Relaxed structures from a DFT study of Ru substituting for Cu at the coincidence interface of Al-terminated θ-CuAl2(001) with two sheets of graphene

They can include metastable forms and reference structures, such as a clean host or a free molecule. Learned potentials proposed many of the starting structures, and made any amorphous part.

A periodic cell (Al64Cu31Ru), relaxed in r2SCAN+rVV10:
96
Lattice="11.9776 0 0 0 11.9776 0 0 0 9.5793" pbc="T T T"
Al 2.023 0.947 0.008
Al 11.034 2.037 0.006
Al 0.936 9.952 0.007
Al 9.943 11.043 0.005
Cu 5.986 0.003 1.193
Ru 11.973 0.006 1.192
Cu 3.006 3.014 1.193
Cu 8.961 3.014 1.192
Cu 5.985 5.992 1.193
Cu 11.975 5.993 1.193
Cu 3.006 8.973 1.193
Cu 8.962 8.973 1.194
Al 9.945 0.944 2.377
Al 3.958 0.966 2.402
Al 0.933 2.034 2.382
Al 6.936 2.048 2.396
Al 5.029 3.957 2.393
Al 11.008 3.968 2.399
Al 2.041 5.042 2.396
Al 8.02 5.037 2.391
Al 9.928 6.945 2.396
Al 3.951 6.951 2.393
Al 0.959 8.022 2.398
Al 6.939 8.028 2.394
Al 5.035 9.935 2.394
Al 11.034 9.953 2.379
Al 2.025 11.04 2.382
Al 8.011 11.016 2.399
Cu 5.986 0.003 3.592
Cu 2.983 2.993 3.58
Cu 8.985 2.989 3.58
Cu 5.984 5.992 3.588
Cu 11.972 5.995 3.592
Cu 2.987 8.994 3.581
Cu 8.986 8.993 3.582
Cu 11.972 0.004 3.679
Al 2.055 0.97 4.797
Al 8.027 0.966 4.782
Al 5.041 2.057 4.785
Al 11.008 2.065 4.801
Al 0.958 3.949 4.778
Al 6.939 3.952 4.781
Al 3.946 5.032 4.785
Al 9.92 5.048 4.784
Al 2.047 6.939 4.783
Al 8.022 6.954 4.783
Al 5.032 8.034 4.783
Al 11.011 8.037 4.782
Al 0.959 9.92 4.798
Al 6.927 9.928 4.786
Al 3.944 11.019 4.778
Al 9.916 11.014 4.803
Cu 5.986 0.004 5.982
Cu 11.974 0.004 5.983
Cu 2.997 3.006 5.983
Cu 8.97 3.006 5.981
Cu 5.985 5.993 5.982
Cu 11.974 5.992 5.982
Cu 2.997 8.981 5.983
Cu 8.971 8.98 5.984
Al 3.944 0.968 7.184
Al 9.912 0.97 7.166
Al 0.959 2.065 7.164
Al 6.925 2.057 7.181
Al 11.011 3.948 7.184
Al 5.029 3.953 7.181
Al 2.05 5.049 7.179
Al 8.023 5.035 7.182
Al 9.922 6.938 7.18
Al 3.945 6.952 7.183
Al 0.959 8.035 7.185
Al 6.942 8.033 7.181
Al 5.042 9.931 7.18
Al 11.009 9.92 7.168
Al 2.055 11.017 7.163
Al 8.026 11.019 7.188
Cu 11.973 0.004 8.286
Cu 5.981 0.005 8.373
Cu 2.986 2.991 8.384
Cu 8.985 2.994 8.383
Cu 5.984 5.995 8.377
Cu 11.974 5.992 8.372
Cu 2.984 8.994 8.384
Cu 8.986 8.994 8.385
Al 8.009 0.971 9.562
Al 5.037 2.05 9.571
Al 0.959 3.965 9.566
Al 6.937 3.957 9.57
Al 3.952 5.036 9.571
Al 9.929 5.039 9.57
Al 2.041 6.946 9.571
Al 8.019 6.949 9.574
Al 5.03 8.029 9.574
Al 11.012 8.021 9.566
Al 6.934 9.935 9.569
Al 3.958 11.017 9.567

A periodic cell (Al60C80Cu29Ru), relaxed in r2SCAN+rVV10 with the first 58 atoms held:
170
Lattice="5.9905 5.9905 0 -11.981 5.9905 0 -0.4196 -0.4196 19.7198" pbc="T T T"
C -1.664 1.918 14.944
C -3.055 2.309 14.935
C 0.729 2.502 14.941
C -0.66 2.914 14.92
C -5.859 3.106 14.927
C -7.25 3.51 14.918
C -1.061 4.307 14.917
C -2.451 4.716 14.936
C -7.655 4.902 14.927
C -9.041 5.315 14.938
C -0.06 5.302 14.94
C -5.254 5.507 14.93
C 3.722 5.499 14.941
C 2.335 5.91 14.925
C -2.864 6.102 14.932
C -4.254 6.506 14.918
C -9.45 6.704 14.92
C -10.842 7.105 14.925
C 1.934 7.302 14.92
C -8.452 7.706 14.935
C 0.545 7.71 14.938
C -4.659 7.897 14.932
C -6.044 8.309 14.936
C -2.257 8.504 14.942
C -8.843 9.097 14.944
C -6.454 9.7 14.917
C -7.846 10.1 14.92
C -5.459 10.701 14.94
C -1.261 0.516 14.996
C 1.737 3.51 14.996
C -3.456 3.708 14.985
C -4.858 4.113 14.963
C 1.332 4.911 14.953
C -6.648 5.902 14.963
C -11.84 6.102 14.953
C -0.46 6.701 14.998
C -1.862 7.109 14.981
C -7.053 7.305 14.985
C -3.652 8.898 14.981
C -4.059 10.301 14.998
Cu -1.098 0.675 17.244
Cu 1.895 3.673 17.244
Cu -3.961 3.789 17.232
Cu -6.971 6.799 17.232
Cu -0.973 6.787 17.231
Cu -3.974 9.788 17.231
Al -3.086 1.701 18.49
Al -6.033 2.825 18.484
Al -0.11 2.755 18.494
Al -7.935 4.728 18.484
Al -1.942 4.727 18.487
Al 3.975 4.66 18.494
Al -10.982 5.792 18.486
Al -4.933 5.828 18.483
Al 1.022 5.769 18.486
Al -9.06 7.675 18.49
Al -3.03 7.73 18.478
Al -6.034 8.819 18.487
Al 1.435 2.114 1.109
Al -1.551 3.214 1.094
Al -5.625 5.129 1.083
Al 0.342 5.113 1.113
Al -8.634 6.227 1.099
Al -2.642 6.229 1.095
Al 3.327 6.2 1.109
Al -4.525 8.127 1.095
Al 1.464 8.124 1.099
Al -7.544 9.22 1.103
Al -1.539 9.232 1.103
Al -5.637 11.106 1.103
Cu -0.609 1.169 2.297
Cu -3.586 4.179 2.284
Cu 2.388 4.162 2.306
Cu -6.58 7.172 2.262
Cu -0.594 7.176 2.266
Cu -3.59 10.171 2.29
Al -2.635 2.143 3.476
Al -5.618 3.217 3.47
Al 0.369 3.208 3.493
Al -7.552 5.138 3.471
Al -1.556 5.132 3.472
Al 4.412 5.126 3.492
Al -10.547 6.205 3.479
Al -4.543 6.197 3.458
Al 1.434 6.2 3.485
Al -8.621 8.132 3.485
Al -2.639 8.146 3.463
Al -5.624 9.213 3.472
Cu -6.566 7.157 4.639
Cu -0.619 7.187 4.642
Cu -0.601 1.174 4.664
Cu -3.576 4.155 4.69
Cu 2.393 4.171 4.723
Cu -3.605 10.185 4.698
Al -4.558 2.105 5.823
Al -5.633 5.103 5.816
Al 0.333 5.147 5.824
Al -8.619 6.245 5.829
Al -2.651 6.213 5.81
Al -4.537 8.126 5.811
Al -7.521 9.195 5.821
Al -1.55 9.237 5.828
Al 1.427 2.134 5.9
Al -1.54 3.197 5.903
Al 3.363 6.21 5.901
Al -5.642 11.141 5.91
Cu -3.588 4.155 7.147
Cu -6.558 7.13 7.067
Cu -0.632 7.212 7.071
Ru -0.6 1.179 7.209
Cu 2.396 4.176 7.178
Cu -3.59 10.183 7.16
Al -2.76 1.976 8.125
Al -5.643 3.229 8.111
Al 0.256 3.295 8.136
Al -7.506 5.109 8.104
Al 4.536 5.054 8.136
Al -1.56 5.217 8.127
Al -4.517 6.223 8.077
Al -10.422 6.375 8.13
Al -2.698 8.085 8.065
Al -5.627 9.125 8.126
Al 1.278 6.152 8.187
Al -8.47 8.19 8.184
C -1.274 0.581 11.626
C -2.666 0.983 11.623
C 1.121 1.18 11.622
C -0.272 1.584 11.626
C 2.124 2.183 11.627
C -3.071 2.377 11.612
C -4.466 2.782 11.618
C -0.676 2.975 11.622
C -2.068 3.38 11.613
C -7.265 3.576 11.636
C 1.721 3.575 11.629
C -8.657 3.979 11.628
C 0.328 3.98 11.627
C -4.869 4.174 11.628
C 4.117 4.174 11.624
C -6.262 4.578 11.638
C 2.724 4.579 11.627
C -2.473 4.773 11.615
C -3.866 5.178 11.623
C 5.121 5.178 11.621
C -9.061 5.372 11.62
C -0.076 5.372 11.628
C -10.455 5.777 11.611
C -1.469 5.777 11.621
C -6.666 5.971 11.633
C 2.321 5.971 11.624
C -8.058 6.375 11.626
C 0.927 6.375 11.622
C -4.27 6.571 11.628
C -5.662 6.974 11.628
C -1.874 7.17 11.63
C -3.266 7.574 11.633
C -8.463 7.769 11.625
C 0.522 7.769 11.623
C -0.871 8.174 11.63
C -6.067 8.367 11.622
C -7.46 8.772 11.625
C -3.67 8.966 11.628
C -5.063 9.371 11.616
C -5.468 10.764 11.615
Cu -1.041 0.731 19.622
Cu 1.95 3.73 19.619
Cu -3.998 3.766 19.598
Cu -6.997 6.764 19.599
Cu -1.003 6.763 19.604
Cu -3.997 9.755 19.602

A periodic cell (Al60C80Cu29Ru), relaxed in r2SCAN+rVV10 with the first 58 atoms held:
170
Lattice="5.9905 5.9905 0 -11.981 5.9905 0 -0.4196 -0.4196 19.7198" pbc="T T T"
C -1.664 1.918 14.944
C -3.055 2.309 14.935
C 0.729 2.502 14.941
C -0.66 2.914 14.92
C -5.859 3.106 14.927
C -7.25 3.51 14.918
C -1.061 4.307 14.917
C -2.451 4.716 14.936
C -7.655 4.902 14.927
C -9.041 5.315 14.938
C -0.06 5.302 14.94
C -5.254 5.507 14.93
C 3.722 5.499 14.941
C 2.335 5.91 14.925
C -2.864 6.102 14.932
C -4.254 6.506 14.918
C -9.45 6.704 14.92
C -10.842 7.105 14.925
C 1.934 7.302 14.92
C -8.452 7.706 14.935
C 0.545 7.71 14.938
C -4.659 7.897 14.932
C -6.044 8.309 14.936
C -2.257 8.504 14.942
C -8.843 9.097 14.944
C -6.454 9.7 14.917
C -7.846 10.1 14.92
C -5.459 10.701 14.94
C -1.261 0.516 14.996
C 1.737 3.51 14.996
C -3.456 3.708 14.985
C -4.858 4.113 14.963
C 1.332 4.911 14.953
C -6.648 5.902 14.963
C -11.84 6.102 14.953
C -0.46 6.701 14.998
C -1.862 7.109 14.981
C -7.053 7.305 14.985
C -3.652 8.898 14.981
C -4.059 10.301 14.998
Cu -1.098 0.675 17.244
Cu 1.895 3.673 17.244
Cu -3.961 3.789 17.232
Cu -6.971 6.799 17.232
Cu -0.973 6.787 17.231
Cu -3.974 9.788 17.231
Al -3.086 1.701 18.49
Al -6.033 2.825 18.484
Al -0.11 2.755 18.494
Al -7.935 4.728 18.484
Al -1.942 4.727 18.487
Al 3.975 4.66 18.494
Al -10.982 5.792 18.486
Al -4.933 5.828 18.483
Al 1.022 5.769 18.486
Al -9.06 7.675 18.49
Al -3.03 7.73 18.478
Al -6.034 8.819 18.487
Al 1.442 2.11 1.113
Al -1.545 3.216 1.095
Al -5.622 5.135 1.081
Al 0.353 5.111 1.103
Al -8.627 6.224 1.1
Al -2.645 6.231 1.095
Al 3.329 6.198 1.112
Al -4.53 8.133 1.099
Al 1.471 8.121 1.087
Al -7.547 9.21 1.096
Al -1.532 9.235 1.107
Al -5.64 11.097 1.118
Cu -0.605 1.168 2.286
Cu -3.582 4.174 2.277
Cu 2.398 4.157 2.304
Cu -6.58 7.175 2.285
Cu -0.582 7.17 2.254
Cu -3.586 10.172 2.298
Al -2.632 2.148 3.469
Al -5.618 3.224 3.458
Al 0.379 3.195 3.5
Al -7.555 5.138 3.479
Al -1.545 5.125 3.455
Al 4.429 5.124 3.499
Al -10.545 6.205 3.498
Al -4.545 6.205 3.46
Al 1.458 6.188 3.463
Al -8.618 8.129 3.487
Al -2.624 8.136 3.47
Al -5.611 9.211 3.483
Cu -0.567 7.155 4.617
Cu -0.615 1.188 4.675
Cu 2.417 4.146 4.721
Cu -3.597 4.192 4.678
Cu -6.579 7.171 4.651
Cu -3.586 10.163 4.713
Al -4.524 2.127 5.792
Al -1.554 3.246 5.83
Al 0.356 5.109 5.813
Al -2.614 6.239 5.791
Al 3.349 6.199 5.846
Al -1.521 9.191 5.803
Al -5.644 11.135 5.84
Al 1.43 2.107 5.885
Al -5.637 5.141 5.875
Al -8.607 6.212 5.889
Al -4.542 8.118 5.876
Al -7.524 9.181 5.922
Cu -0.555 7.138 7.03
Cu -0.622 1.232 7.13
Cu -3.594 4.184 7.128
Cu 2.394 4.138 7.199
Ru -6.556 7.151 7.191
Cu -3.57 10.149 7.164
Al -2.715 2.097 8.074
Al -5.601 3.11 8.12
Al 0.209 3.372 8.083
Al -7.421 5.041 8.116
Al 4.482 5.165 8.122
Al 1.459 6.223 8.089
Al -4.406 6.359 8.104
Al -8.708 7.931 8.137
Al -5.681 9.244 8.139
Al -1.649 5.259 8.174
Al -10.665 6.124 8.202
Al -2.447 8.187 8.171
C -1.389 0.652 11.632
C -2.782 1.056 11.626
C 1.006 1.252 11.629
C -0.386 1.656 11.631
C 2.009 2.255 11.626
C -3.186 2.448 11.617
C -4.58 2.854 11.615
C -0.79 3.048 11.625
C -2.183 3.452 11.617
C -7.38 3.648 11.637
C 1.606 3.647 11.629
C -8.772 4.052 11.634
C 0.213 4.052 11.628
C -4.985 4.247 11.622
C 4.001 4.246 11.624
C -6.377 4.651 11.633
C 2.609 4.65 11.626
C -2.588 4.845 11.615
C -3.981 5.25 11.618
C 5.005 5.25 11.631
C -9.176 5.444 11.625
C -0.191 5.444 11.624
C -10.57 5.849 11.624
C -1.584 5.849 11.62
C -6.781 6.044 11.629
C 2.206 6.042 11.622
C -8.174 6.447 11.622
C 0.812 6.447 11.617
C -4.386 6.643 11.627
C -5.778 7.047 11.627
C -1.989 7.242 11.633
C -3.382 7.646 11.635
C -8.579 7.84 11.616
C 0.407 7.841 11.619
C -0.986 8.246 11.632
C -6.183 8.439 11.621
C -7.575 8.844 11.618
C -3.785 9.039 11.633
C -5.179 9.443 11.623
C -5.583 10.836 11.631
Cu -1.038 0.728 19.618
Cu 1.953 3.729 19.614
Cu -3.995 3.766 19.595
Cu -6.995 6.763 19.608
Cu -1.006 6.763 19.6
Cu -3.997 9.756 19.609

A periodic cell (Al60C80Cu29Ru), relaxed in r2SCAN+rVV10 with the first 58 atoms held:
170
Lattice="5.9905 5.9905 0 -11.981 5.9905 0 -0.4196 -0.4196 19.7198" pbc="T T T"
C -1.664 1.918 14.944
C -3.055 2.309 14.935
C 0.729 2.502 14.941
C -0.66 2.914 14.92
C -5.859 3.106 14.927
C -7.25 3.51 14.918
C -1.061 4.307 14.917
C -2.451 4.716 14.936
C -7.655 4.902 14.927
C -9.041 5.315 14.938
C -0.06 5.302 14.94
C -5.254 5.507 14.93
C 3.722 5.499 14.941
C 2.335 5.91 14.925
C -2.864 6.102 14.932
C -4.254 6.506 14.918
C -9.45 6.704 14.92
C -10.842 7.105 14.925
C 1.934 7.302 14.92
C -8.452 7.706 14.935
C 0.545 7.71 14.938
C -4.659 7.897 14.932
C -6.044 8.309 14.936
C -2.257 8.504 14.942
C -8.843 9.097 14.944
C -6.454 9.7 14.917
C -7.846 10.1 14.92
C -5.459 10.701 14.94
C -1.261 0.516 14.996
C 1.737 3.51 14.996
C -3.456 3.708 14.985
C -4.858 4.113 14.963
C 1.332 4.911 14.953
C -6.648 5.902 14.963
C -11.84 6.102 14.953
C -0.46 6.701 14.998
C -1.862 7.109 14.981
C -7.053 7.305 14.985
C -3.652 8.898 14.981
C -4.059 10.301 14.998
Cu -1.098 0.675 17.244
Cu 1.895 3.673 17.244
Cu -3.961 3.789 17.232
Cu -6.971 6.799 17.232
Cu -0.973 6.787 17.231
Cu -3.974 9.788 17.231
Al -3.086 1.701 18.49
Al -6.033 2.825 18.484
Al -0.11 2.755 18.494
Al -7.935 4.728 18.484
Al -1.942 4.727 18.487
Al 3.975 4.66 18.494
Al -10.982 5.792 18.486
Al -4.933 5.828 18.483
Al 1.022 5.769 18.486
Al -9.06 7.675 18.49
Al -3.03 7.73 18.478
Al -6.034 8.819 18.487
Al 1.433 2.105 1.113
Al -1.535 3.204 1.094
Al -5.636 5.133 1.089
Al 0.342 5.117 1.104
Al -8.624 6.231 1.1
Al -2.636 6.238 1.093
Al 3.338 6.201 1.115
Al -4.537 8.125 1.099
Al 1.462 8.11 1.086
Al -7.537 9.211 1.11
Al -1.533 9.219 1.098
Al -5.638 11.107 1.106
Cu -3.582 4.17 2.247
Cu -0.6 1.159 2.307
Cu 2.391 4.158 2.289
Cu -6.582 7.174 2.295
Cu -0.584 7.168 2.279
Cu -3.586 10.169 2.29
Al -1.539 5.128 3.449
Al -2.615 2.118 3.461
Al -5.632 3.213 3.455
Al 0.374 3.181 3.503
Al 4.434 5.125 3.504
Al -7.545 5.155 3.481
Al -10.545 6.204 3.49
Al -4.55 6.207 3.464
Al 1.433 6.203 3.47
Al -8.618 8.127 3.498
Al -2.621 8.127 3.461
Al -5.624 9.193 3.485
Cu -3.572 4.148 4.608
Cu -0.572 1.152 4.726
Cu 2.383 4.185 4.681
Cu -6.581 7.168 4.712
Cu -0.609 7.178 4.676
Cu -3.585 10.158 4.655
Al -4.534 2.11 5.787
Al -1.526 3.22 5.804
Al -5.611 5.104 5.791
Al 0.33 5.137 5.831
Al -2.656 6.191 5.783
Al -7.554 9.221 5.84
Al 1.468 2.144 5.897
Al -8.621 6.193 5.895
Al 3.367 6.213 5.852
Al -4.533 8.12 5.877
Al -1.553 9.211 5.876
Al -5.598 11.102 5.928
Cu -3.555 4.135 7.014
Cu 2.344 4.194 7.137
Cu -0.599 7.174 7.128
Cu -0.561 1.187 7.208
Cu -6.565 7.148 7.163
Ru -3.562 10.128 7.195
Al -2.651 2.127 8.084
Al -5.499 3.178 8.125
Al 0.176 3.395 8.076
Al -7.436 5.002 8.117
Al 4.405 5.083 8.126
Al -10.34 6.281 8.143
Al 1.489 6.288 8.077
Al -2.781 7.976 8.104
Al -5.66 9.26 8.142
Al -1.708 5.256 8.191
Al -4.614 6.01 8.17
Al -8.54 8.241 8.195
C -1.232 0.658 11.632
C -2.624 1.061 11.629
C 1.163 1.258 11.627
C -0.229 1.661 11.629
C 2.166 2.261 11.634
C -3.029 2.454 11.624
C -4.423 2.859 11.625
C -0.633 3.053 11.627
C -2.026 3.457 11.625
C -7.224 3.653 11.637
C 1.763 3.653 11.635
C -8.616 4.057 11.634
C 0.37 4.057 11.628
C -4.828 4.252 11.638
C 4.159 4.252 11.635
C -6.22 4.656 11.643
C 2.766 4.656 11.633
C -2.431 4.85 11.622
C -3.825 5.255 11.634
C 5.162 5.255 11.63
C -9.02 5.449 11.627
C -0.034 5.449 11.623
C -10.413 5.854 11.619
C -1.427 5.854 11.619
C -6.624 6.048 11.638
C 2.363 6.048 11.627
C -8.017 6.452 11.629
C 0.969 6.453 11.618
C -4.228 6.648 11.636
C -5.621 7.052 11.634
C -1.832 7.248 11.627
C -3.225 7.652 11.635
C -8.421 7.846 11.629
C 0.564 7.846 11.62
C -0.829 8.251 11.627
C -6.025 8.445 11.627
C -7.418 8.85 11.633
C -3.628 9.045 11.634
C -5.021 9.449 11.624
C -5.426 10.842 11.623
Cu -1.04 0.728 19.615
Cu 1.953 3.727 19.619
Cu -3.996 3.767 19.595
Cu -6.996 6.763 19.605
Cu -1.003 6.76 19.599
Cu -3.996 9.756 19.614

A slab (Al60C80Cu29Ru), relaxed in r2SCAN+rVV10 with the first 58 atoms held:
170
Lattice="5.9905 5.9905 0 -11.981 5.9905 0 0 0 29.23" pbc="T T F"
C -1.664 1.918 9.841
C -3.055 2.309 9.832
C 0.729 2.502 9.838
C -0.66 2.914 9.816
C -5.859 3.106 9.823
C -1.061 4.307 9.814
C -2.451 4.716 9.832
C -7.655 4.902 9.823
C 1.332 4.911 9.85
C -9.041 5.315 9.835
C -0.06 5.302 9.836
C -5.254 5.507 9.826
C 3.722 5.499 9.838
C 2.335 5.91 9.822
C -11.84 6.102 9.85
C -2.864 6.102 9.829
C -4.254 6.506 9.815
C -9.45 6.704 9.817
C -10.842 7.105 9.822
C 1.934 7.302 9.817
C -8.452 7.706 9.832
C 0.545 7.71 9.835
C -4.659 7.897 9.829
C -6.044 8.309 9.832
C -2.257 8.504 9.838
C -8.843 9.097 9.841
C -1.26 9.5 9.814
C -6.454 9.7 9.814
C -7.846 10.1 9.816
C -5.459 10.701 9.836
C 1.737 3.51 9.893
C -3.456 3.708 9.882
C -4.858 4.113 9.86
C -6.648 5.902 9.86
C 4.729 6.506 9.893
C -0.46 6.701 9.895
C -1.862 7.109 9.878
C -7.053 7.305 9.882
C -3.652 8.898 9.878
C -4.059 10.301 9.895
Cu -1.098 0.675 12.141
Cu 1.895 3.673 12.141
Cu -3.961 3.789 12.129
Cu -6.971 6.799 12.129
Cu -0.973 6.787 12.128
Cu -3.974 9.788 12.128
Al -3.086 1.701 13.387
Al -0.11 2.755 13.391
Al -7.935 4.728 13.38
Al -1.942 4.727 13.384
Al 3.975 4.66 13.391
Al -10.982 5.792 13.383
Al -4.933 5.828 13.38
Al 1.022 5.769 13.383
Al -9.06 7.675 13.387
Al -3.03 7.73 13.375
Al -6.034 8.819 13.384
Al -0.043 8.815 13.38
C -1.108 0.617 6.487
C -0.106 1.619 6.485
C -2.905 2.414 6.486
C -4.299 2.817 6.486
C -0.509 3.013 6.485
C -1.903 3.416 6.485
C -7.099 3.612 6.485
C 1.887 3.612 6.487
C 0.493 4.015 6.486
C -4.703 4.211 6.486
C -6.096 4.614 6.486
C 2.89 4.614 6.485
C -2.307 4.81 6.486
C -3.7 5.213 6.485
C -8.896 5.409 6.485
C 0.09 5.409 6.486
C -10.289 5.812 6.485
C -1.304 5.812 6.487
C -6.5 6.008 6.486
C 2.486 6.008 6.485
C -7.893 6.412 6.486
C 1.092 6.411 6.485
C -4.104 6.607 6.485
C -5.497 7.011 6.485
C 3.489 7.01 6.486
C -10.693 7.206 6.485
C -1.707 7.206 6.488
C -3.101 7.609 6.487
C -8.297 7.805 6.486
C 0.689 7.805 6.485
C -9.691 8.209 6.486
C -0.705 8.209 6.486
C -5.901 8.404 6.485
C -7.294 8.808 6.485
C -3.505 9.004 6.488
C -4.898 9.407 6.487
C -2.502 10.006 6.486
C -7.698 10.202 6.485
C -5.302 10.801 6.486
C -6.695 11.204 6.486
Cu -1.04 0.731 14.516
Cu 1.952 3.73 14.515
Cu -3.998 3.764 14.495
Cu -6.997 6.764 14.497
Cu -1.004 6.762 14.502
Cu -3.997 9.755 14.499
Al 1.016 1.694 15.715
Al -1.969 2.793 15.703
Al -6.045 4.71 15.691
Al -0.077 4.693 15.721
Al -9.053 5.804 15.709
Al -3.062 5.806 15.702
Al 2.91 5.78 15.715
Al -4.945 7.708 15.703
Al 1.044 7.704 15.708
Al -7.962 8.799 15.711
Al -1.957 8.81 15.711
Al -6.058 10.687 15.712
Cu -1.027 0.748 16.91
Cu 1.97 3.742 16.919
Cu -4.005 3.757 16.901
Cu -7 6.752 16.882
Cu -1.012 6.753 16.884
Cu -4.01 9.749 16.908
Al -3.047 1.723 18.094
Al -0.048 2.785 18.106
Al -7.974 4.72 18.089
Al -1.973 4.709 18.088
Al 3.995 4.707 18.104
Al -10.969 5.78 18.098
Al -4.964 5.772 18.077
Al 1.016 5.779 18.101
Al -9.039 7.712 18.103
Al -3.056 7.726 18.081
Al -6.042 8.791 18.092
Al -0.044 8.784 18.086
Cu -1.017 0.752 19.278
Cu -3.992 3.732 19.308
Cu 1.977 3.751 19.333
Cu -6.986 6.735 19.26
Cu -1.036 6.763 19.258
Cu -4.024 9.764 19.318
Al -6.05 4.679 20.444
Al -3.069 5.79 20.435
Al -4.955 7.705 20.439
Al 1.015 7.67 20.446
Al 1.014 1.713 20.511
Al -1.95 2.778 20.526
Al -0.078 4.727 20.453
Al -9.038 5.826 20.459
Al 2.942 5.793 20.512
Al -7.946 8.768 20.453
Al -1.968 8.813 20.453
Al -6.066 10.716 20.535
Cu -6.977 6.706 21.685
Cu -1.05 6.787 21.681
Ru -1.017 0.758 21.82
Cu -4.003 3.732 21.759
Cu 1.977 3.757 21.781
Cu -4.01 9.764 21.777
Al -7.911 4.673 22.718
Al -1.962 4.783 22.737
Al -4.931 5.801 22.694
Al -10.827 5.975 22.732
Al 2.808 7.533 22.727
Al -3.112 7.669 22.686
Al -6.062 8.713 22.738
Al -0.057 8.776 22.739
Al -0.145 2.859 22.751
Al 4.101 4.648 22.751
Al 0.846 5.714 22.827
Al -8.871 7.797 22.834

A slab (Al60C80Cu30), relaxed in r2SCAN+rVV10 with the first 58 atoms held:
170
Lattice="5.9905 5.9905 0 -11.981 5.9905 0 0 0 29.23" pbc="T T F"
C -1.664 1.918 9.841
C -3.055 2.309 9.832
C 0.729 2.502 9.838
C -0.66 2.914 9.816
C -5.859 3.106 9.823
C -1.061 4.307 9.814
C -2.451 4.716 9.832
C -7.655 4.902 9.823
C 1.332 4.911 9.85
C -9.041 5.315 9.835
C -0.06 5.302 9.836
C -5.254 5.507 9.826
C 3.722 5.499 9.838
C 2.335 5.91 9.822
C -11.84 6.102 9.85
C -2.864 6.102 9.829
C -4.254 6.506 9.815
C -9.45 6.704 9.817
C -10.842 7.105 9.822
C 1.934 7.302 9.817
C -8.452 7.706 9.832
C 0.545 7.71 9.835
C -4.659 7.897 9.829
C -6.044 8.309 9.832
C -2.257 8.504 9.838
C -8.843 9.097 9.841
C -1.26 9.5 9.814
C -6.454 9.7 9.814
C -7.846 10.1 9.816
C -5.459 10.701 9.836
C 1.737 3.51 9.893
C -3.456 3.708 9.882
C -4.858 4.113 9.86
C -6.648 5.902 9.86
C 4.729 6.506 9.893
C -0.46 6.701 9.895
C -1.862 7.109 9.878
C -7.053 7.305 9.882
C -3.652 8.898 9.878
C -4.059 10.301 9.895
Cu -1.098 0.675 12.141
Cu 1.895 3.673 12.141
Cu -3.961 3.789 12.129
Cu -6.971 6.799 12.129
Cu -0.973 6.787 12.128
Cu -3.974 9.788 12.128
Al -3.086 1.701 13.387
Al -0.11 2.755 13.391
Al -7.935 4.728 13.38
Al -1.942 4.727 13.384
Al 3.975 4.66 13.391
Al -10.982 5.792 13.383
Al -4.933 5.828 13.38
Al 1.022 5.769 13.383
Al -9.06 7.675 13.387
Al -3.03 7.73 13.375
Al -6.034 8.819 13.384
Al -0.043 8.815 13.38
C -1.144 0.679 6.476
C 1.252 1.278 6.473
C -0.141 1.681 6.474
C 2.255 2.28 6.475
C -2.941 2.476 6.474
C -4.334 2.879 6.474
C -0.545 3.075 6.473
C -1.938 3.478 6.473
C -7.134 3.674 6.473
C 1.851 3.674 6.476
C 0.458 4.077 6.475
C -4.738 4.273 6.475
C 4.248 4.273 6.474
C -6.132 4.676 6.474
C 2.854 4.676 6.474
C -2.342 4.872 6.474
C -3.735 5.275 6.474
C 5.25 5.275 6.475
C -8.931 5.471 6.474
C 0.054 5.471 6.475
C -10.325 5.874 6.473
C -1.339 5.874 6.475
C -6.535 6.07 6.475
C 2.45 6.07 6.473
C -7.929 6.473 6.474
C 1.057 6.473 6.473
C -4.139 6.669 6.474
C -5.532 7.072 6.474
C 3.453 7.072 6.474
C -1.743 7.268 6.476
C -3.136 7.671 6.476
C -8.332 7.867 6.474
C 0.653 7.867 6.474
C -0.74 8.271 6.474
C -5.936 8.466 6.474
C -7.33 8.87 6.473
C -3.54 9.065 6.476
C -4.933 9.469 6.475
C -2.537 10.068 6.474
C -5.337 10.863 6.475
Cu -1.041 0.731 14.516
Cu 1.951 3.73 14.519
Cu -3.998 3.766 14.507
Cu -6.995 6.763 14.505
Cu -1.005 6.763 14.511
Cu -3.997 9.755 14.51
Al 1.016 1.689 15.717
Al -1.968 2.796 15.707
Al -6.048 4.716 15.697
Al -0.078 4.703 15.718
Al -9.045 5.806 15.71
Al -3.054 5.809 15.712
Al 2.908 5.787 15.717
Al -4.951 7.704 15.71
Al 1.035 7.706 15.712
Al -7.963 8.79 15.707
Al -1.952 8.803 15.716
Al -6.062 10.685 15.714
Cu -1.028 0.75 16.912
Cu 1.969 3.743 16.917
Cu -4.008 3.759 16.908
Cu -7.002 6.753 16.907
Cu -1.011 6.753 16.913
Cu -4.006 9.749 16.91
Al -3.05 1.724 18.09
Al -0.059 2.784 18.099
Al -7.969 4.723 18.095
Al -1.98 4.724 18.099
Al 4.002 4.713 18.098
Al -10.971 5.783 18.09
Al -4.977 5.786 18.09
Al 1.01 5.78 18.097
Al -9.034 7.713 18.094
Al -3.041 7.717 18.092
Al -6.037 8.779 18.095
Al -0.048 8.781 18.098
Cu -1.018 0.755 19.305
Cu -4.012 3.756 19.304
Cu 1.974 3.752 19.313
Cu -7.008 6.752 19.307
Cu -1.015 6.75 19.314
Cu -4.009 9.744 19.307
Al 1.029 1.703 20.475
Al -1.96 2.807 20.465
Al -6.064 4.704 20.469
Al -0.072 4.703 20.484
Al -9.056 5.801 20.472
Al -3.064 5.802 20.478
Al 2.926 5.803 20.474
Al -4.959 7.694 20.475
Al 1.034 7.7 20.478
Al -7.955 8.797 20.477
Al -1.961 8.796 20.478
Al -6.063 10.689 20.467
Cu -1.014 0.757 21.748
Cu -4.014 3.755 21.749
Cu 1.978 3.755 21.761
Cu -1.015 6.748 21.766
Cu -7.01 6.753 21.755
Cu -4.011 9.74 21.751
Al -3.07 1.702 22.726
Al -0.095 2.824 22.722
Al -7.934 4.684 22.724
Al -1.936 4.666 22.718
Al 4.053 4.683 22.723
Al -10.931 5.81 22.721
Al -4.941 5.819 22.722
Al 1.084 5.847 22.712
Al -9.098 7.661 22.712
Al -3.102 7.662 22.717
Al -6.088 8.828 22.718
Al -0.102 8.832 22.718
